DFT results

[PET-OMat-S (machine-learned potential)] ReW₂ (No. 69), (001) face, 13.2 Å thick layer: surface formation energy = 3.15 J m-2
[r2SCAN meta-GGA] NbRu2Al (Fm-3m), Hg substituting for Al, 1 in 8: substitution energy = 3.26 eV
[optB88-vdW] Co5Os (R32): theoretical bandgap energy = 0.00 eV
[SCAN] Sn₃Cd₂O₈ (No. 12), (100) face, 10.6 Å thick layer: theoretical direct band gap = 2.151 eV
[DFT (PBE)] W2Mo3C5 (P-6m2), neutral W vacancy, 40-atom cell, from the pure elements: ΔE_f = 5.77 eV
[DFT (PBE)] NbTiN₂ (No. 187), (112̄0) face, 5.8 Å thick layer: theoretical bandgap energy = 0.00 eV
[r2SCAN meta-GGA] TiZrHfN₃ (No. 44): electronic DOS in a window of about ±0.2 eV centered on the Fermi energy = 0.381 states/eV per atom
[DFT (PBE)] tetragonal HfSrO₃ (No. 140): a-axis lattice constant = 5.789 angstrom, c = 8.348 angstrom, density ρ = 7.459 g cm⁻³, mean nearest-neighbor separation = 2.199 angstrom, smallest interatomic separation = 2.087 angstrom; vs measured: HfSrO3 (perovskite): density 7.74 g/cm³ (from unit-cell volume)
[HSEsol] Ge₂BiSbS₅ (No. 160): theoretical energy separation between the highest filled and lowest empty states = 0.043 eV
[DFT (PBE)] zinc-blende AlP, (110) face, 15.5 Å thick layer: theoretical bandgap energy = 1.26 eV; vs measured: bulk AlP (F-43m): band gap 2.43 eV
[r2SCAN meta-GGA] scheelite-type WBaO₄: c44 = 28.53 GPa, Hill-averaged Poisson ratio = 0.318, longitudinal wave velocity of the polycrystalline aggregate = 3.944 km/s, polycrystalline transverse sound velocity = 2.037 km/s, Debye temperature Θ_D from the average sound velocity = 264.9 K
[r2SCAN+D3(BJ)-ATM] GaP, neutral Ga-on-P antisite defect (Ga_P), cell size N_atoms = 32 (remark: doubtful: the moment doesn't fit the electron count, so bands are partly filled on this k-mesh): total magnetization of the cell = 0.889 μB, max. atomic spin moment m_s = 0.095 μB
[DFT (PBE)] Al₃Ga₂In₃N₈ (No. 156), neutral Ga-on-In antisite defect (Ga_In) (site 1 of 3), 48-atom cell, μ_i = μ_i(pure element): ΔE_f = -1.58 eV
[AM05] CoNiSi2 (P21), (001) surface, 4.4 Å film (remark: doubtful: it includes the strain energy of another functional's geometry): surface formation energy = 1.81 J m-2
[DFT (PBE)] SnTi₂HfY₄O₁₄ (No. 12) (remark: doubtful): m_e* = 1.75 m0
[DFT-LDA] Sn₂Cd₂SSe₃ (No. 160): a-axis lattice constant = 4.043 angstrom, c = 38.81 angstrom